Task: estimate the LAK with a full core hole on r2SCAN geometries result for the mean spectrum of 8 random O atoms in InGaZnO4 (amorphous, low density, 5.24 g/cm³) (melt-quench model no. 4, without defects, 1 eV smearing, energy calibration from the experimental ZnO peak position) (remark: such values missed their lab check; a learned potential made the glass).
Answer: oxygen K-edge photoabsorption onset (defined by σ reaching 0.25 Mb) 531.87 eV, E_centroid (O K-edge XAS, 528–548 eV) 538.46 eV and energy position E_max of the only O K-edge XAS maximum 533.9 eV